We ran GGA-PBE on In$_4$GaP$_3$Sb$_2$ in R3m (remark: doubtful: it includes the strain energy of another functional's geometry) and found that its enthalpy of formation is -0.11 eV/atom. When Ta$_2$HfNbCo$_6$Ga$_2$ in P3m1 is calculated with r²SCAN, the theoretical electronic band gap is 0.00 eV. We ran GGA-PBEsol on Mn replacing Sc (site 1 of 2) in Sc$_2$PbSnO$_6$ in R3 (1-in-6 replacement) and found that its unit-cell edge length a is 5.521 Å, its c is 14.51 Å, its ⟨d$_{NN}$⟩ (dopant site, 6-fold coordination) is 2.040 Å and its relative change in mean atomic volume is -1.617 %. We ran GGA-PBE on a (100)-oriented Li$_2$AuNiO$_4$ surface in I-4m2 (film thickness 10.8 Å) and found that its surface energy σ is 0.15 J/m². We ran AM05 on a (10-10)-oriented HfN surface in P6$_3$/mmc (film thickness 8.2 Å) and found that its mean density of states in a window of roughly ±0.2 eV centred on E$_F$ is 0.346 states/eV per atom. When neutral Mo on the Ru site in MoRu in P-6m2 (Mo-rich limit, 36-atom supercell) is calculated with SevenNet-l3i5 (machine-learned potential), the formation enthalpy is 0.62 eV. When a (100)-oriented RuIr surface in C2/m (film thickness 17.5 Å) is calculated with r²SCAN, the work function φ is 5.28 eV. We ran GGA-PBEsol on InGa$_2$AlO$_6$ in R3 and found that its average volume per atom is 10.1 Å^3/atom. When a freestanding sheet of Bi$_2$Te$_3$ in R-3m (layer count 2) is calculated with GGA-PBE, the EA is 4.41 eV. Experimentally, Bi2Te3 (R-3m) has an electron affinity of 5.2 eV. We ran r²SCAN on a (010)-oriented NiGe surface in Pmmn (film thickness 6.7 Å) (remark: doubtful: it includes the strain energy of another functional's geometry) and found that its surface energy σ is 1.19 J/m². When N replacing C in 2H-SiC in P6$_3$mc (1-in-18 replacement) is calculated with LDA, the theoretical widest gap in the density of states around E$_F$ is 2.296 eV and the theoretical occupied-unoccupied gap is 0.000 eV. In experiments on undoped SiC (2H, P63mc), the band gap is 3.2 eV. When a (010)-oriented MgBe$_3$O$_4$ surface in Cm (film thickness 5.7 Å) is calculated with PBE0@PBE, the EA is 1.34 eV.